Calculated properties

formula & space group & theory & formation energy [eV atom⁻¹] & expt. \\
\hline
ZnCd$_{2}$Te$_{2}$Se & Cmc2$_{1}$ & r²SCAN+rVV10 & -0.59 & - \\
Bi$_{3}$NdO$_{4}$Cl$_{4}$ & Pmm2 & DFT-HSE06 & -1.74 & - \\
InPrSr$_{2}$Se$_{5}$ & Cmc2$_{1}$ & r²SCAN+rVV10 & -1.86 & - \\
ZnMg$_{2}$Te$_{3}$ & Cc & DFT-HSE06 & -0.89 & - \\
HfGe$_{2}$O$_{6}$ & P4$_{2}$/mnm & DFT-r2SCAN & -2.39 & - \\
PrSr$_{2}$SbO$_{6}$ & P2$_{1}$/c & DFT-HSE06 & -2.63 & - \\
Ni15Zn4Sb & P4/mmm & DFT-r2SCAN & -0.10 & - \\
Ti$_{2}$In$_{2}$O$_{7}$ & C2/m & DFT-HSE06 & -2.48 & - \\
ScHBr2 & P63/mmc & HSE06+D3 & -1.53 & - \\
Bi2S3 & Pnma & HSE06+D3 & -0.43 & formation enthalpy -143.1 kJ/mol (bismuthinite) \\
NdTmTe3 & Pnma & r²SCAN+rVV10 & -1.59 & - \\
GaSiO$_{3}$ & C2/c & DFT-r2SCAN & -2.32 & - \\
Zn$_{2}$Cu$_{6}$Ca$_{3}$ & Im$\bar{3}$m & DFT-r2SCAN & -0.14 & - \\
LiLa2RuO6 & P21/c & DFT-r2SCAN & -2.73 & - \\
ZnHf$_{2}$ & I4/mmm & r²SCAN+rVV10 & -0.20 & - \\
VNiO$_{4}$ & C2/m & DFT-HSE06 & -1.77 & - \\
AlIn$_{3}$Sb$_{4}$ & P$\bar{4}$3m & DFT-HSE06 & -0.23 & - \\
YCCl & C2/m & rev-vdW-DF2 & -1.42 & - \\
TaTmCa$_{2}$O$_{6}$ & Imm2 & DFT-r2SCAN & -3.37 & - \\
GaCdAsS & R3m & DFT-r2SCAN & -0.62 & - \\
ZnCu$_{2}$Sr$_{2}$O$_{2}$S$_{2}$ & I4/mmm & HSEsol & -1.65 & - \\
Ni$_{2}$LaGeAs & P4/nmm & DFT-r2SCAN & -0.86 & - \\
SnNi$_{6}$Cr & P4/mmm & DFT-r2SCAN & -0.04 & - \\
La2Al7 & P-3m1 & DFT-r2SCAN & -0.40 & - \\